Simulation summary

Crystal	Space group	Functional	Result
Cu10Fe4S20Sn5Zn	#121	DFT (r2SCAN)	Vzz(Zn) 0.59 ×10²¹ V/m²; EFG asymmetry (Zn) 0.01; absolute value of eQV_zz/h at the zinc nucleus 1.75 MHz; Zn NQR frequency ν_NQR (highest line) 0.526 MHz
In3MgPd12	#123	DFT (r2SCAN)	Re εr at 633 nm wavelength -8.0; imaginary part of the dielectric function at 633 nm 26
GaPdSr	#194	DFT (r2SCAN)	mean atomic volume 24.6 Å3/atom
AuBa2PdSr6	#225	DFT (r2SCAN)	imaginary part of the dielectric constant due to interband transitions at 3 eV 4.7; imaginary part of the dielectric constant due to interband transitions at 5 eV 1.8
BHfRh2Ru	#123	DFT (r2SCAN)	Fermi-level DOS projected onto Hf 5d orbitals (per eV per Hf atom) 0.059; Fermi-level DOS projected onto Ru 4d orbitals (per eV per Ru atom) 1.00; Fermi-level DOS projected onto Rh 4d orbitals (per eV per Rh atom) 0.95; Fermi-level DOS projected onto B 2p orbitals (per eV per B atom) 0.033
Ag3PdF7	Cm	DFT (r2SCAN)	electron effective mass mn* (density of states) 4.8 m₀; effective density of states for electrons at T = 300 K 2.7e+20 cm^-3; energy separation to the next conduction band 0.17 eV; effective mass of holes 5.2 m₀; m*_DOS,h 9.5 m₀; effective density of states in the valence band at 300 K 7.3e+20 cm^-3
OPd2Sr6	#14	DFT (r2SCAN)	product of resistivity and electron mean free path along the least favourable axis 67.0 ×10⁻¹⁶ Ω m²
Ca6FP3	#36	hybrid DFT (HSE06)	calculated Eg 0.00 eV
C26H42Si2	P-1	r2SCAN+rVV10	electron occupation of the 3p subshell per silicon atom 2.0; occupied Si 3p band center relative to the valence band maximum -4.28 eV; electron occupation of the 2p subshell per carbon atom 3.3; occupied C 2p band center relative to the valence band maximum -4.23 eV; electron occupation of the 1s subshell per hydrogen atom 0.7; occupied H 1s band center relative to the valence band maximum -4.72 eV
Cu3Ni3Se8	R-3m	hybrid DFT (HSE06)	calculated Eg 0.00 eV
As2PSbY4	#10	hybrid DFT (HSE06)	calculated electronic band gap Eg with SOC included 0.00 eV
SrCa2MgAu4	R-3m	DFT (r2SCAN)	L* (CIELAB colour) 82; a* (CIELAB colour) 2; CIELAB b* (+ yellow, − blue) 8; C*ab 8